DFT results

Crystal & Case & Method & Remark & Piezoelectric constant e$_{31}$ [C/m²] & Piezoelectric constant e$_{32}$ [C/m²] & Piezoelectric constant e$_{15}$ [C/m²] & Piezoelectric constant e$_{24}$ [C/m²] \\
\hline
vacancy-compensated Sc-doped Pca2₁ ZrO$_2$, Sc on 12.5% of cation sites and vacancies on 3.12% of O sites & (111)-oriented film, ε = 0% (biaxial), one Zr$_{28}$Sc$_4$O$_{62}$ special quasirandom structure, monodomain, x1 along the long cell axis, x3 along P referenced to fluorite & r²SCAN & not checked against measurements; the polar phase is strongly distorted & 0.01 & -1.53 & -0.01 & 0.77 \\